Calculated properties

r²SCAN+rVV10 with HSE06 band edges gives a P6₃/mmc AuSn (0001) contact to P3₁21 Te (101̄0) (remark: this method failed a lab check: a barrier's change between two metals on one substrate) an electron barrier of 0.29 eV and a hole barrier of 0.13 eV.

r²SCAN+rVV10 with HSE06 band edges predicts that the shcherbinaite-structured V₂O₅ (001)/Ag (001) interface has an electron barrier of 0.53 eV.